DFT results

formula; space group; system; functional; remark; result; experiment
Mg2ZnAs2; P3m1; -; DFT-HSE06; -; calculated least direct gap 1.46 eV; -
orthorhombic CaAgAsO4; Pnma; -; G₀W₀@r2SCAN (with r2SCAN's spin-orbit coupling added); -; "calculated least direct gap by G0W0 with spin-orbit coupling 4.16 eV; calculated excess of the least direct gap over the band gap by G0W0 with spin-orbit coupling 0.07 eV"; -
tetragonal Ag2InBS4; I-4; (110) surface; r2SCAN+rVV10; -; surface energy 0.53 J/m2; -
monoclinic GeI2Cl; C2/m; -; r2SCAN+rVV10; -; magnetic moment 0.00 μB/atom; -
monoclinic Zr2CuAs; P21/m; H interstitial defect (H_i); DFT-r2SCAN; -; "binding energy of one added H atom 0.76 eV; volume that one added H atom takes up 0.4 Å³; change of the cell's net moment with one H atom added 0.00 μB"; -
MgCd4O5; P3m1; -; DFT-r2SCAN; or more; hole mass in the heaviest direction 50 mₑ; -
orthorhombic YAl2N3; Cmc21; Zn interstitial defect (Zn_i); the study of a defect (r2SCAN, against HSE06's band edges, with one trapped carrier's self-interaction removed); -; "defect's formation energy in mid-gap, under the growth that favours it 3.34 eV; interstitial's formation energy in mid-gap, from its element 3.34 eV"; -
DyMg2In3; Cmmm; -; DFT-r2SCAN; -; "shear modulus 37 GPa; Young's modulus 91 GPa"; -
MnGa4O8; C2/m; -; DFT-r2SCAN; -; "elongation of the equilibrium shape 1.14; flatness of the equilibrium shape 1.427; share of the equilibrium shape on its main form of face 37 %; mean surface energy of the equilibrium shape 1.25 J/m²; formation energy of a 5 nm particle -1.946 eV per atom; sphericity of the equilibrium shape 0.89"; -
TiV2Mo; Immm; (012) surface; r2SCAN+rVV10; -; work function 3.80 eV; -
rhombohedral SmSI; R-3m; -; DFT-HSE06; 4f levels left out; calculated band gap 3.28 eV; -
beta-Li2TiO3; C2/c; -; DFT-HSE06; -; formation energy -2.75 eV/atom; formation enthalpy -1670.7 kJ/mol, or -2.8859 eV/atom (298.15 K)